First-principles data

1. KTiZrSnO6 [Cm]: r²SCAN (remark: doubtful: it includes the strain energy of another functional's geometry) ΔE_mix vs. Amm2 KTiSn2O6 and Amm2 KTiZr2O6 -28.65 meV per atom